Simulation summary

1. intermetallic YFe (space group Pnma): r²SCAN occupation n_4d per Y atom 2.1, centre of gravity of the occupied Y 4d states with respect to the Fermi energy -1.55 eV, occupation n_3d per Fe atom 6.8, centre of gravity of the occupied Fe 3d states with respect to the Fermi energy -2.28 eV
2. Rb6SnF12 (space group R-3): r²SCAN occupation n_4p per Rb atom 6.0, centre of gravity of the occupied Rb 4p states with respect to the Fermi energy -8.01 eV, occupation n_5s per Sn atom 0.5, centre of gravity of the occupied Sn 5s states with respect to the Fermi energy -6.82 eV, occupation n_5p per Sn atom 0.7, centre of gravity of the occupied Sn 5p states with respect to the Fermi energy -4.63 eV
3. lanthanum bismuth antimonide (LaBiSb$_{2}$) (space group P4/mmm): r2SCAN+rVV10 occupation n_5d per La atom 2.1, occupation n_4f per La atom 0.3, centre of gravity of the occupied La 4f states with respect to the Fermi energy -1.21 eV, occupation n_6s per Bi atom 1.8, centre of gravity of the occupied Bi 6s states with respect to the Fermi energy -11.00 eV, occupation n_6p per Bi atom 3.0
4. gold selenide (Au$_{2}$Se$_{3}$) (space group C2/c): r2SCAN+rVV10 occupation n_5d per Au atom 9.3, band center ε_5d − E$_{VBM}$ of occupied Au states -4.69 eV, occupation n_4p per Se atom 4.4, band center ε_4p − E$_{VBM}$ of occupied Se states -3.13 eV
5. potassium bismuth chloride (KBi$_{2}$Cl$_{7}$) (space group P-1): r2SCAN+rVV10 occupation n_3p per K atom 6.0, band center ε_3p − E$_{VBM}$ of occupied K states -11.41 eV, occupation n_6s per Bi atom 2.0, band center ε_6s − E$_{VBM}$ of occupied Bi states -8.68 eV, occupation n_6p per Bi atom 1.8, occupation n_3p per Cl atom 5.5
6. intermetallic Rh$_{3}$Bi$_{14}$ (space group Fddd): r2SCAN+rVV10 occupation n_4d per Rh atom 8.5, centre of gravity of the occupied Rh 4d states with respect to the Fermi energy -2.57 eV, occupation n_6s per Bi atom 1.9, centre of gravity of the occupied Bi 6s states with respect to the Fermi energy -10.93 eV, occupation n_6p per Bi atom 3.0, centre of gravity of the occupied Bi 6p states with respect to the Fermi energy -3.02 eV
7. intermetallic La$_{5}$PdAu$_{2}$ (space group Pbam): r²SCAN occupation n_5d per Au atom 9.5, centre of gravity of the occupied Au 5d states with respect to the Fermi energy -4.93 eV
8. Ca$_{2}$SiS$_{4}$ (space group Fddd): r²SCAN occupation n_3p per Si atom 2.2, occupation n_3p per S atom 5.0, band center ε_3p − E$_{VBM}$ of occupied S states -1.94 eV
9. TmAlSi (space group Cmcm): r²SCAN occupation n_5d per Tm atom 2.3, centre of gravity of the occupied Tm 5d states with respect to the Fermi energy -2.60 eV, occupation n_3p per Al atom 2.1, centre of gravity of the occupied Al 3p states with respect to the Fermi energy -4.21 eV, occupation n_3p per Si atom 3.0, centre of gravity of the occupied Si 3p states with respect to the Fermi energy -3.14 eV
10. intermetallic Ni$_{5}$Pt (space group P-62m): r²SCAN occupation n_3d per Ni atom 8.8, centre of gravity of the occupied Ni 3d states with respect to the Fermi energy -2.21 eV, occupation n_5d per Pt atom 9.0, centre of gravity of the occupied Pt 5d states with respect to the Fermi energy -4.26 eV
11. Ba$_{7}$Sc(BO$_{3}$)$_{6}$ (space group R-3): r²SCAN occupation n_2p per O atom 5.1, centre of gravity of the occupied O 2p states with respect to the Fermi energy -2.34 eV
12. ZrPd3In2 (space group P-3m1): r²SCAN occupation n_5p per In atom 2.3, centre of gravity of the occupied In 5p states with respect to the Fermi energy -3.40 eV
13. intermetallic La$_{2}$MgAu$_{3}$Sn$_{4}$ (space group P-4m2): r²SCAN occupation n_5d per La atom 2.1, centre of gravity of the occupied La 5d states with respect to the Fermi energy -2.46 eV, occupation n_4f per La atom 0.2, centre of gravity of the occupied La 4f states with respect to the Fermi energy -1.59 eV, occupation n_5d per Au atom 9.6, centre of gravity of the occupied Au 5d states with respect to the Fermi energy -5.30 eV
14. intermetallic Sr$_{2}$Ag$_{2}$In (space group C2/m): r²SCAN occupation n_4d per Ag atom 9.9, centre of gravity of the occupied Ag 4d states with respect to the Fermi energy -4.98 eV, occupation n_5s per In atom 1.6, centre of gravity of the occupied In 5s states with respect to the Fermi energy -5.30 eV, occupation n_5p per In atom 2.8, centre of gravity of the occupied In 5p states with respect to the Fermi energy -1.90 eV
15. silver mercury gallium fluoride (AgHg$_{2}$GaF$_{8}$) (space group C2/m): r²SCAN occupation n_4d per Ag atom 9.9, band center ε_4d − E$_{VBM}$ of occupied Ag states -1.07 eV, occupation n_5d per Hg atom 9.9, band center ε_5d − E$_{VBM}$ of occupied Hg states -5.52 eV, occupation n_4s per Ga atom 0.4, band center ε_4s − E$_{VBM}$ of occupied Ga states -7.71 eV
16. Ba$_{4}$La$_{4}$Cu$_{4}$O$_{9}$(BO$_{3}$)$_{3}$ (space group Pmm2): r2SCAN+U occupation n_3d per Cu atom 9.4, centre of gravity of the occupied Cu 3d states with respect to the Fermi energy -3.95 eV, occupation n_2p per B atom 1.0, centre of gravity of the occupied B 2p states with respect to the Fermi energy -6.22 eV, occupation n_2p per O atom 5.0, centre of gravity of the occupied O 2p states with respect to the Fermi energy -4.10 eV